DFT results

Ti₂Ta₂O₉ in Cmmm
functional: DFT-r2SCAN
mean atomic volume: 12.7 Å³/atom

Cs3Au7 in P-1, (001) surface, another cut
functional: r²SCAN+rVV10
surface energy σ: 0.65 J/m2

PtSeS in P3m1, temperature: 600, bands: hse06, doping: 20
functional: Boltzmann transport in two models of scattering (r²SCAN's bands fitted to HSE06's, with spin-orbit coupling)
two-signed S(600 K): 0.0 μV/K

TbScSe₂ in C2/m
functional: DFT-r2SCAN
logarithmic moment ω_log of the Eliashberg spectral function at the r2SCAN level: 9.4 meV
intrinsic London penetration depth: 52 nm
clean-limit coherence length (r2SCAN): 50 nm
Fermi-surface variation of the superconducting energy gap Δ calculated with r2SCAN: 62 %
twice the first moment of the Eliashberg function α²F(ω) in r2SCAN: 162 meV²